DFT results

rev-vdW-DF2//r²SCAN+rVV10 run on clean Si(001)-2×1, with its top layer of Ge, reaction N (adatom) + Ge (top layer) → N (top layer) + Ge (adatom) (an adatom's exchange into the top layer), 2.36 nm² cell (remark: not checked against measurements) finished: activation barrier = 0.34 eV, reverse barrier = 1.20 eV, overall barrier (largest rise from any state to a later one) = 0.34 eV